DFT results

K2BaMgP2 in No. 115 by DFT (r2SCAN) => hole effective mass (harmonic mean over directions) 2.984 m0
Sc2CF2 in No. 164 by r2SCAN+SOC (remark: doubtful) => hole effective mass (harmonic mean over directions) 1.091 m0
ZnInGaS3Te in No. 1 by WC => hole effective mass (harmonic mean over directions) 0.341 m0
InSc3O6 in No. 148 by DFT (PBEsol) (remark: doubtful) => hole effective mass (harmonic mean over directions) 1.532 m0
KInSi2O6 in No. 15 by DFT (PBEsol) (remark: doubtful) => hole effective mass (harmonic mean over directions) 2.889 m0
Cs2HgClBr3 in No. 71 by DFT (PBEsol) => hole effective mass (harmonic mean over directions) 0.563 m0, VRH shear modulus G 5.29 GPa, polycrystalline Young's modulus (Hill) 14.29 GPa, Poisson's ratio (Voigt–Reuss–Hill average) 0.349, aggregate compressional wave velocity V_P 2.202 km s⁻¹
TiSiO4 in I41md by DFT (PBEsol) => hole effective mass (harmonic mean over directions) 1.547 m0, largest normal-mode wavenumber at the simulation cell's Brillouin-zone center 872.4 cm-1
Zr3PbO8 in No. 215 by mBJ => hole effective mass (harmonic mean over directions) 1.691 m0
B5P3AsSb in R3m by TASK => hole effective mass (harmonic mean over directions) 0.284 m0
RbTlIn2Cl4 in No. 10 by DFT-LDA (remark: doubtful) => hole effective mass (harmonic mean over directions) 0.418 m0
K2ZnGeCl6 in No. 146 by DFT (PBEsol) (remark: doubtful) => hole effective mass (harmonic mean over directions) 4.058 m0
CaNaSCl in No. 160 by DFT-LDA => hole effective mass (harmonic mean over directions) 1.195 m0